formula  case  functional  remark  result
F/NH-terminated β-Si$_{3}$N$_{4}$(0001) (6.0 F/nm², 6.0 NH/nm²)  etch step (*N)2(*NH)SiF + HCl(g) → (*N)2SiClF···*NH2 (HCl adding across the Si-N back bond (to *NH)), 1.50 nm² slab model  transition-state theory on HSE06-D3(BJ)//r²SCAN+rVV10  r2SCAN+rVV10 missed its lab check on barriers  log10 of the rate of crossing the barrier in s⁻¹ (from the gas at 1 Torr, per free site, 25 °C) -17.4; log10 of the rate of crossing the barrier in s⁻¹ (from the gas at 1 Torr, per free site, 250 °C) -9.0; log10 of the rate of crossing the barrier in s⁻¹ (from the gas at 1 Torr, per free site, 600 °C) -4.6; log10 of the rate constant of crossing the barrier in s⁻¹ (from the adsorbed state, 25 °C) -12.4; log10 of the rate constant of crossing the barrier in s⁻¹ (from the adsorbed state, 250 °C) -2.4; log10 of the rate constant of crossing the barrier in s⁻¹ (from the adsorbed state, 600 °C) 2.8
α-cristobalite SiO$_{2}$(101) slab terminated by 4.9 single Si–OH groups per nm² of surface  etch step (*O)3Si(CH3) + H(g) → (*O)3Si(CH2•) + H2(g) (H• taking H), 1.63 nm² slab model  transition-state theory on RPBE//r²SCAN+rVV10  r2SCAN+rVV10 missed its lab check on barriers; semilocal DFT tends to lower or remove radicals' barriers  log10 of the rate of crossing the barrier in s⁻¹ (from the gas at 1 Torr, per free site, 25 °C) 1.2; log10 of the rate of crossing the barrier in s⁻¹ (from the gas at 1 Torr, per free site, 250 °C) 2.9; log10 of the rate of crossing the barrier in s⁻¹ (from the gas at 1 Torr, per free site, 600 °C) 4.0
hydrogen-covered Si(001) with a (2×1) reconstruction  reaction SnCl2(g) + H* → SnHCl2* (insertion in a surface bond) at a surface Ge atom next to Ge, lateral cell size 2.36 nm²  transition-state theory on HSE06-D3(BJ)//r²SCAN+rVV10  not checked against measurements  log10 of the rate of crossing the barrier in s⁻¹ (from the gas at 1 Torr, per free site, 400 °C) -3.5; log10 of the rate of crossing the barrier in s⁻¹ (from the gas at 1 Torr, per free site, 600 °C) -2.3; log10 of the rate of crossing the barrier in s⁻¹ (from the gas at 1 Torr, per free site, 800 °C) -1.5; log10 of the rate of crossing the barrier in s⁻¹ (from the gas at 1 Torr, per free site, 1000 °C) -0.9; log10 of the rate constant of crossing the barrier in s⁻¹ (from the adsorbed state, 400 °C) 2.5; log10 of the rate constant of crossing the barrier in s⁻¹ (from the adsorbed state, 600 °C) 4.9
H-covered InP(001)-2×2  reaction InCH3(g) + H* → InH(CH3)* (insertion in a surface bond) at a surface P atom, every dimer bearing a single H, lateral cell area of 1.39 nm²  transition-state theory on rev-vdW-DF2//r²SCAN+rVV10  not checked against measurements; a lower path may exist  log10 of the rate of crossing the barrier in s⁻¹ (from the gas at 1 Torr, per free site, 400 °C) 2.6; log10 of the rate of crossing the barrier in s⁻¹ (from the gas at 1 Torr, per free site, 550 °C) 2.8; log10 of the rate of crossing the barrier in s⁻¹ (from the gas at 1 Torr, per free site, 700 °C) 2.9; log10 of the rate constant of crossing the barrier in s⁻¹ (from the adsorbed state, 400 °C) 8.6; log10 of the rate constant of crossing the barrier in s⁻¹ (from the adsorbed state, 550 °C) 9.5; log10 of the rate constant of crossing the barrier in s⁻¹ (from the adsorbed state, 700 °C) 10.2
Si(100)(2×1) with two H atoms per dimer (one on each Si)  etch step (*Si)2(*SiH)Si(CH3) + H2O(g) → (*Si)2Si(CH3)(OH) + *SiH2 (H2O breaking the Si-Si dimer bond), 1.18 nm² slab model  transition-state theory on rev-vdW-DF2//r²SCAN+rVV10  r2SCAN+rVV10 missed its lab check on barriers  log10 of the rate of crossing the barrier in s⁻¹ (from the gas at 1 Torr, per free site, 25 °C) -19.7; log10 of the rate of crossing the barrier in s⁻¹ (from the gas at 1 Torr, per free site, 250 °C) -10.4; log10 of the rate of crossing the barrier in s⁻¹ (from the gas at 1 Torr, per free site, 600 °C) -5.3; log10 of the rate constant of crossing the barrier in s⁻¹ (from the adsorbed state, 25 °C) -13.4; log10 of the rate constant of crossing the barrier in s⁻¹ (from the adsorbed state, 250 °C) -3.3
Si(001)-(2×1) with H on the surrounding sites and one subsurface C atom right under the reaction site  reaction SiHCl3(g) → SiHCl2* + Cl* (dissociative adsorption) at the two atoms of one dimer (bare Si and bare Si), lateral cell area of 2.36 nm²  transition-state theory on RPBE//r²SCAN+rVV10  r2SCAN+rVV10 missed its lab check on barriers  log10 of the rate of crossing the barrier in s⁻¹ (from the gas at 1 Torr, per free site, 400 °C) -2.9; log10 of the rate of crossing the barrier in s⁻¹ (from the gas at 1 Torr, per free site, 600 °C) -1.9; log10 of the rate of crossing the barrier in s⁻¹ (from the gas at 1 Torr, per free site, 800 °C) -1.3; log10 of the rate of crossing the barrier in s⁻¹ (from the gas at 1 Torr, per free site, 1000 °C) -0.8
otherwise H-covered Ge(110)  reaction Si3H8(g) → Si2H5* + SiH3* (dissociative adsorption) at two bonded surface atoms (bare Ge and bare Ge), 1.36 nm² cell  transition-state theory on HSE06-D3(BJ)//r²SCAN+rVV10  r2SCAN+rVV10 missed its lab check on barriers  log10 of the rate of crossing the barrier in s⁻¹ (from the gas at 1 Torr, per free site, 300 °C) -0.5; log10 of the rate of crossing the barrier in s⁻¹ (from the gas at 1 Torr, per free site, 400 °C) -0.4; log10 of the rate of crossing the barrier in s⁻¹ (from the gas at 1 Torr, per free site, 500 °C) -0.3; log10 of the rate constant of crossing the barrier in s⁻¹ (from the adsorbed state, 300 °C) 5.1; log10 of the rate constant of crossing the barrier in s⁻¹ (from the adsorbed state, 400 °C) 6.1; log10 of the rate constant of crossing the barrier in s⁻¹ (from the adsorbed state, 500 °C) 6.8
otherwise H-covered Si0.75Ge0.25(001)-2×1, strained to the lattice of Si (−1.0%)  reaction SiHCl3(g) → SiHCl2* + Cl* (dissociative adsorption; SiHCl2 goes to the Ge atom and Cl to the Si atom) at the two atoms of one dimer (bare Si and bare Ge), 2.36 nm² cell  transition-state theory on HSE06-D3(BJ)//r²SCAN+rVV10  r2SCAN+rVV10 missed its lab check on barriers; one random arrangement of the alloy  log10 of the rate of crossing the barrier in s⁻¹ (from the gas at 1 Torr, per free site, 400 °C) 2.7; log10 of the rate of crossing the barrier in s⁻¹ (from the gas at 1 Torr, per free site, 600 °C) 2.4; log10 of the rate of crossing the barrier in s⁻¹ (from the gas at 1 Torr, per free site, 800 °C) 2.2; log10 of the rate of crossing the barrier in s⁻¹ (from the gas at 1 Torr, per free site, 1000 °C) 2.1; log10 of the rate constant of crossing the barrier in s⁻¹ (from the adsorbed state, 400 °C) 10.0; log10 of the rate constant of crossing the barrier in s⁻¹ (from the adsorbed state, 600 °C) 10.3
clean Pnma-NiSi(010) (shortest cell edge along b)  etch step CH3Cl(g) → CH3 (on 1 Si) + Cl (on 1 Si) (CH3Cl breaking its C-Cl bond), A = 1.13 nm² per surface cell  transition-state theory on rev-vdW-DF2//r²SCAN+rVV10  not checked against measurements; a structure isn't fully relaxed; the surface is metastable, as it has a lower form  log10 of the rate of crossing the barrier in s⁻¹ (from the gas at 1 Torr, per free site, 25 °C) -2.3; log10 of the rate of crossing the barrier in s⁻¹ (from the gas at 1 Torr, per free site, 250 °C) -0.4; log10 of the rate of crossing the barrier in s⁻¹ (from the gas at 1 Torr, per free site, 600 °C) 0.9; log10 of the rate constant of crossing the barrier in s⁻¹ (from the adsorbed state, 25 °C) 1.4; log10 of the rate constant of crossing the barrier in s⁻¹ (from the adsorbed state, 250 °C) 6.1; log10 of the rate constant of crossing the barrier in s⁻¹ (from the adsorbed state, 600 °C) 8.7
clean GaAs(111)A-2×2  reaction SiH4(g) → SiH3* + H* (dissociative adsorption; SiH3 goes to the As atom and H to the Ga atom) at two bonded surface atoms (bare Ga and bare As), 1.66 nm² cell  transition-state theory on ωB97M-V//r²SCAN+rVV10  r2SCAN+rVV10 missed its lab check on barriers; a higher saddle may lie on the way  log10 of the rate of crossing the barrier in s⁻¹ (from the gas at 1 Torr, per free site, 400 °C) -4.7; log10 of the rate of crossing the barrier in s⁻¹ (from the gas at 1 Torr, per free site, 550 °C) -3.4; log10 of the rate of crossing the barrier in s⁻¹ (from the gas at 1 Torr, per free site, 700 °C) -2.5; log10 of the rate constant of crossing the barrier in s⁻¹ (from the adsorbed state, 400 °C) 2.4; log10 of the rate constant of crossing the barrier in s⁻¹ (from the adsorbed state, 550 °C) 3.9
β-Ga$_{2}$O$_{3}$(010) slab with a fluorinated surface holding 11.6 F per nm²  ligand transfer F* + SiCl4 → Cl* + SiFCl3, which hands Cl to a top Ga atom (originally bonded to 3 F and 2 O; already with 1 Cl in place of as many F), A = 1.37 nm² per surface cell  transition-state theory on rev-vdW-DF2//r²SCAN+rVV10  r2SCAN+rVV10 missed its lab check on barriers; a lower path may exist; the surface is metastable, as it has a lower form  log10 of the rate of crossing the barrier in s⁻¹ (from the gas at 1 Torr, per free site, 150 °C) -9.2; log10 of the rate of crossing the barrier in s⁻¹ (from the gas at 1 Torr, per free site, 250 °C) -7.2; log10 of the rate of crossing the barrier in s⁻¹ (from the gas at 1 Torr, per free site, 350 °C) -5.8; log10 of the rate constant of crossing the barrier in s⁻¹ (from the adsorbed state, 150 °C) -2.6; log10 of the rate constant of crossing the barrier in s⁻¹ (from the adsorbed state, 250 °C) 0.3; log10 of the rate constant of crossing the barrier in s⁻¹ (from the adsorbed state, 350 °C) 2.3
clean m-HfO$_{2}$(-111)  etch step CH2F2(g) → CH2F (on 1 Hf and 1 O) + F (on 1 Hf) (CH2F2 breaking its C-F bond), A = 1.31 nm² per surface cell  transition-state theory on r²SCAN+rVV10  not checked against measurements  log10 of the rate of crossing the barrier in s⁻¹ (from the gas at 1 Torr, per free site, 250 °C) -3.1; log10 of the rate of crossing the barrier in s⁻¹ (from the gas at 1 Torr, per free site, 600 °C) -1.1; log10 of the rate constant of crossing the barrier in s⁻¹ (from the adsorbed state, 25 °C) -8.4; log10 of the rate constant of crossing the barrier in s⁻¹ (from the adsorbed state, 250 °C) 0.8; log10 of the rate constant of crossing the barrier in s⁻¹ (from the adsorbed state, 600 °C) 5.7
diamond(111), with one H on each top C atom  reaction C-H* + HfCl4 → C-HfCl3* + HCl (ligand exchange on a hydrogen-ended surface), 0.88 nm² cell  transition-state theory on RPBE//r²SCAN+rVV10  not checked against measurements  log10 of the rate of crossing the barrier in s⁻¹ (from the gas at 1 Torr, per free site, 100 °C) -62.0; log10 of the rate of crossing the barrier in s⁻¹ (from the gas at 1 Torr, per free site, 200 °C) -48.7; log10 of the rate of crossing the barrier in s⁻¹ (from the gas at 1 Torr, per free site, 300 °C) -40.1; log10 of the rate of crossing the barrier in s⁻¹ (from the gas at 1 Torr, per free site, 400 °C) -33.9
wurtzite-type ZnO(10-10), clean surface  ligand transfer O* + SO2Cl2 → O-SO2Cl* + Cl*, which hands Cl to a top Zn atom (originally bonded to 3 O), A = 1.34 nm² per surface cell  transition-state theory on HSE06-D3(BJ)//r²SCAN+rVV10  not checked against measurements  log10 of the rate of crossing the barrier in s⁻¹ (from the gas at 1 Torr, per free site, 150 °C) 3.5; log10 of the rate of crossing the barrier in s⁻¹ (from the gas at 1 Torr, per free site, 250 °C) 2.9; log10 of the rate of crossing the barrier in s⁻¹ (from the gas at 1 Torr, per free site, 350 °C) 2.6; log10 of the rate constant of crossing the barrier in s⁻¹ (from the adsorbed state, 150 °C) 6.4; log10 of the rate constant of crossing the barrier in s⁻¹ (from the adsorbed state, 250 °C) 7.5; log10 of the rate constant of crossing the barrier in s⁻¹ (from the adsorbed state, 350 °C) 8.2
clean GaN(10-10)  reaction NH2N(CH3)2(g) → NH2* + N(CH3)2* (dissociative adsorption; NH2 goes to the N atom and N(CH3)2 to the Ga atom) at two top atoms that surface each other across a trough (bare Ga and bare N), 1.32 nm² cell  transition-state theory on HSE06-D3(BJ)//r²SCAN+rVV10  r2SCAN+rVV10 missed its lab check on barriers  log10 of the rate of crossing the barrier in s⁻¹ (from the gas at 1 Torr, per free site, 700 °C) -1.8; log10 of the rate of crossing the barrier in s⁻¹ (from the gas at 1 Torr, per free site, 900 °C) -1.2; log10 of the rate of crossing the barrier in s⁻¹ (from the gas at 1 Torr, per free site, 1100 °C) -0.7; log10 of the rate constant of crossing the barrier in s⁻¹ (from the adsorbed state, 700 °C) 0.3; log10 of the rate constant of crossing the barrier in s⁻¹ (from the adsorbed state, 900 °C) 2.8; log10 of the rate constant of crossing the barrier in s⁻¹ (from the adsorbed state, 1100 °C) 4.6
tetragonal SrTiO$_{3}$(001) (clean, SrO-terminated)  etch step CF3I(g) → CF3 (on 1 O and 2 Sr) + I (on 2 Sr) (CF3I breaking its C-I bond), A = 1.21 nm² per surface cell  transition-state theory on RPBE//r²SCAN+rVV10  not checked against measurements  log10 of the rate of crossing the barrier in s⁻¹ (from the gas at 1 Torr, per free site, 250 °C) -12.3; log10 of the rate of crossing the barrier in s⁻¹ (from the gas at 1 Torr, per free site, 600 °C) -6.5; log10 of the rate constant of crossing the barrier in s⁻¹ (from the adsorbed state, 25 °C) -19.5; log10 of the rate constant of crossing the barrier in s⁻¹ (from the adsorbed state, 250 °C) -5.6; log10 of the rate constant of crossing the barrier in s⁻¹ (from the adsorbed state, 600 °C) 1.8